thermal ALD of Ir on Ir(211) from IrCp(CO)2, then O3, doses: 10 Pa for 2 s then 100 Pa for 10 s, with 5 s purges by a mean-field microkinetic model on optB88-vdW//rev-vdW-DF2 (worse than guessing on published processes) (remark: this model missed its lab check; every site acts as a step edge in the model; the precursor already loosens a ligand as it lands; the model has no sink for the precursor's carbon, so any that stays limits growth; saturation is unsure, as dense layers rebuild the surface; self-limited growth) => net Ir deposition per ALD cycle at 300 °C 14 atoms/nm²